First-principles data

Crystal, Space group, Method, Result
hexagonal LaRh3B2, P6/mmm, r2SCAN meta-GGA, unscreened free-electron (Drude) plasma energy 5.07 eV; minimum unscreened ħω_p over polarizations 3.36 eV; lowest plasmon energy ħω_pl 12.25 eV; plasmonic quality factor −ε_1/ε_2 at 633 nm 0.11; absorptance averaged over the solar spectrum in the opaque limit 43 %; luminous transmittance of a 10 nm thick film 31 %
trigonal YMgAu2Ga2, P-3m1, r2SCAN meta-GGA, unscreened free-electron (Drude) plasma energy 5.79 eV; minimum unscreened ħω_p over polarizations 5.15 eV; lowest plasmon energy ħω_pl 13.66 eV; plasmonic quality factor −ε_1/ε_2 at 633 nm 0.45; absorptance averaged over the solar spectrum in the opaque limit 38 %; luminous transmittance of a 10 nm thick film 41 %
hexagonal CaPdZn, P-62m, r2SCAN meta-GGA, unscreened free-electron (Drude) plasma energy 4.58 eV; minimum unscreened ħω_p over polarizations 4.50 eV; lowest plasmon energy ħω_pl 10.39 eV; plasmonic quality factor −ε_1/ε_2 at 633 nm 1.3; absorptance averaged over the solar spectrum in the opaque limit 30 %; luminous transmittance of a 10 nm thick film 41 %
tetragonal Y3RuPt2, P4/mmm, r2SCAN meta-GGA, unscreened free-electron (Drude) plasma energy 5.15 eV; minimum unscreened ħω_p over polarizations 4.56 eV; lowest plasmon energy ħω_pl 11.54 eV; plasmonic quality factor −ε_1/ε_2 at 633 nm 0.47; absorptance averaged over the solar spectrum in the opaque limit 38 %; luminous transmittance of a 10 nm thick film 36 %
rhombohedral Sr3La3ScTe8, R-3m, r²SCAN+rVV10, unscreened free-electron (Drude) plasma energy 2.50 eV; minimum unscreened ħω_p over polarizations 2.39 eV; lowest plasmon energy ħω_pl 1.02 eV; photon-energy span of the clear window above the plasmon 0.37 eV; absorptance averaged over the solar spectrum in the opaque limit 75 %; luminous transmittance of a 10 nm thick film 81 %
tetragonal TiCo2Ga5, I4/mmm, r2SCAN meta-GGA, unscreened free-electron (Drude) plasma energy 3.00 eV; minimum unscreened ħω_p over polarizations 2.43 eV; lowest plasmon energy ħω_pl 15.96 eV; absorptance averaged over the solar spectrum in the opaque limit 46 %; luminous transmittance of a 10 nm thick film 17 %; hyperbolic window width 0.00 eV
BaIrCuGa, R3m, r2SCAN meta-GGA, unscreened free-electron (Drude) plasma energy 4.34 eV; minimum unscreened ħω_p over polarizations 2.23 eV; lowest plasmon energy ħω_pl 11.15 eV; plasmonic quality factor −ε_1/ε_2 at 633 nm 0.24; absorptance averaged over the solar spectrum in the opaque limit 44 %; luminous transmittance of a 10 nm thick film 35 %
Zr2Pd9Sn, P4/mmm, r2SCAN meta-GGA, unscreened free-electron (Drude) plasma energy 2.23 eV; minimum unscreened ħω_p over polarizations 1.39 eV; lowest plasmon energy ħω_pl 9.15 eV; absorptance averaged over the solar spectrum in the opaque limit 41 %; luminous transmittance of a 10 nm thick film 11 %; hyperbolic window width 0.00 eV
monoclinic TiW4Cr, C2/m, r2SCAN meta-GGA, unscreened free-electron (Drude) plasma energy 5.28 eV; minimum unscreened ħω_p over polarizations 5.09 eV; lowest plasmon energy ħω_pl 16.06 eV; absorptance averaged over the solar spectrum in the opaque limit 37 %; luminous transmittance of a 10 nm thick film 16 %; hyperbolic window width 0.00 eV
tetragonal BaRhIrGe2, I-4m2, r2SCAN meta-GGA, unscreened free-electron (Drude) plasma energy 3.07 eV; minimum unscreened ħω_p over polarizations 2.60 eV; lowest plasmon energy ħω_pl 12.42 eV; absorptance averaged over the solar spectrum in the opaque limit 51 %; luminous transmittance of a 10 nm thick film 33 %; hyperbolic window width 0.00 eV
cubic MgAuSb, F-43m, r2SCAN meta-GGA, unscreened free-electron (Drude) plasma energy 2.52 eV; lowest plasmon energy ħω_pl 13.15 eV; absorptance averaged over the solar spectrum in the opaque limit 56 %; luminous transmittance of a 10 nm thick film 27 %; average interband ε₂ between 800 and 2500 nm 14
cubic Y6Zn23C, Fm-3m, r2SCAN meta-GGA, unscreened free-electron (Drude) plasma energy 3.65 eV; lowest plasmon energy ħω_pl 12.97 eV; plasmonic quality factor −ε_1/ε_2 at 633 nm 0.04; absorptance averaged over the solar spectrum in the opaque limit 39 %; luminous transmittance of a 10 nm thick film 19 %; average interband ε₂ between 800 and 2500 nm 39
hexagonal Sc3RhPd2Ga3, P-62m, r2SCAN meta-GGA, unscreened free-electron (Drude) plasma energy 3.09 eV; minimum unscreened ħω_p over polarizations 2.95 eV; lowest plasmon energy ħω_pl 13.33 eV; absorptance averaged over the solar spectrum in the opaque limit 45 %; luminous transmittance of a 10 nm thick film 24 %; hyperbolic window width 0.00 eV
tetragonal ScMg4Ag5, P4/mmm, r2SCAN meta-GGA, unscreened free-electron (Drude) plasma energy 6.35 eV; minimum unscreened ħω_p over polarizations 5.84 eV; lowest plasmon energy ħω_pl 9.15 eV; plasmonic quality factor −ε_1/ε_2 at 633 nm 0.76; absorptance averaged over the solar spectrum in the opaque limit 24 %; luminous transmittance of a 10 nm thick film 28 %
cubic CaTl3, Pm-3m, r2SCAN meta-GGA, unscreened free-electron (Drude) plasma energy 7.33 eV; lowest plasmon energy ħω_pl 10.43 eV; plasmonic quality factor −ε_1/ε_2 at 633 nm 3.1; absorptance averaged over the solar spectrum in the opaque limit 14 %; luminous transmittance of a 10 nm thick film 35 %; average interband ε₂ between 800 and 2500 nm 45
tetragonal Mg5Pt4Ge, P4/mmm, r2SCAN meta-GGA, unscreened free-electron (Drude) plasma energy 6.87 eV; minimum unscreened ħω_p over polarizations 6.27 eV; lowest plasmon energy ħω_pl 15.19 eV; plasmonic quality factor −ε_1/ε_2 at 633 nm 1.3; absorptance averaged over the solar spectrum in the opaque limit 21 %; luminous transmittance of a 10 nm thick film 27 %